Simulation summary

We ran r2SCAN+rVV10 on Ru$_2$NiAl$_2$ (I4mm) and found that its volume is 12.7 Å³/atom.
We ran HSE06 on GaO (F-43m) and found that its calculated band gap is 0.00 eV.
We ran PBEsol on ordered Sc$_{0.5}$Al$_{0.5}$N (P4/mmm) (under biaxial strain of -0.8% in the (001) plane) and found that its lowest optical phonon at the zone centre (negative if imaginary) is 151.3 cm⁻¹.
We ran PBEsol on PbNbNO$_2$ (I4cm) and found that its formation energy is -1.54 eV/atom.
We ran PBEsol+D3(BJ) on montroydite (HgO) (under biaxial strain of -1% in the (001) plane) (remark: doubtful: it relaxed to a cell whose proportions differ from the given one's by over 8%) and found that its lowest optical phonon at the zone centre (negative if imaginary) is 43.52 cm⁻¹.
We ran PBEsol on beta-BaHfP$_2$O$_8$ (remark: doubtful) and found that its hole mass (harmonic mean over directions) is 1.953 m_e.
When AgIrS$_2$ (R-3m) is calculated with MACE-MPA-0 (machine-learned potential), the lowest optical phonon at the zone centre (negative if imaginary) is 45.26 cm⁻¹.
We ran PBEsol on ordered TiS$_{0.5}$Se$_{1.5}$ (Pm) (ε_[100] = -3%, uniaxial) and found that its density of states within about 0.2 eV of the Fermi level is 0.297 states/eV per atom.
When Co$_9$CuPd$_2$ (Immm) is calculated with PBEsol, the net magnetic moment is 1.33 μB/atom.
We ran PBEsol on ordered CuGaSe$_{0.5}$S$_{1.5}$ (C2) and found that its formation energy is -0.58 eV/atom.
When ordered Cs$_{0.5}$K$_{0.5}$NaSe (P4mm) is calculated with MS0, the hole mass (harmonic mean over directions) is 1.368 m_e.
We ran r²SCAN on Ca$_2$MgNBi (P4/mmm) and found that its bulk modulus is 65 GPa.